First-principles data

When a film with its surfaces parallel to the (001) planes of CaIn2Ir4Sn4 (slab thickness of about 14 Å, indexed in the ordered cell, Sn atoms nearest the surface replaced with Ge) is calculated with HSE06, the calculated band gap Eg is 0.0 eV.